Formula; Space group; System; Functional; Minimum Ga–As distance at maximum stress among atoms that are neighbors in the unstrained crystal [Å]; Length of the longest original Ga–As bond at the stress maximum [Å]; Minimum Ge–As distance at maximum stress among atoms that are neighbors in the unstrained crystal [Å]; Length of the longest original Ge–As bond at the stress maximum [Å]
gallium arsenide (GaAs); F4̄3m; ordered substitutional alloy with Ge occupying 1/8 of the Ga sites, cell formula Ga₇GeAs₈, SG F4̄3m, charge 0, tensile axis [111], other σ_ij = 0; r2SCAN; 2.44; 2.93; 2.5; 2.95